Computed values

When an O dangling bond (backed by one Ge) with added H near the interface of GeO2 on Ge(001) (model 2) (4.3 Å into the amorphous GeO2 from interface 2) is calculated with r2SCAN meta-GGA (remark: one site in one model; shallow levels aren't counted; a lower structure may be missing; includes a wider rearrangement of the stack), the equilibrium charge state for any Fermi level position in the Ge gap is 0.00 e.